First-principles data

LAK ΔSCF on r2SCAN geometries gives an In atom (neighbours O at 2.02, 2.05, 2.06, 2.08 and 2.63 Å; nearest metal Ga at 3.14 Å) in amorphous InGaZnO₄ (defect-free, melt-quenched sample 7) (remark: not checked against measurements; a learned potential made the glass) an In 3d core-level shift (CLS) from the mean In binding energy in the pristine film of -0.28 eV.